Calculated properties

Task: estimate the r²SCAN result for Bi3YO4Se2 [Amm2] (biaxially strained by +1% in the (001) plane).
Answer: length of lattice vector a 5.529 angstrom, b-axis length 5.529 angstrom, unit-cell edge length c 12.15 angstrom, theoretical density 8.385 g/cm3, average nearest-neighbor distance 2.477 angstrom and shortest Se–neighbor distance in the first coordination shell 3.215 angstrom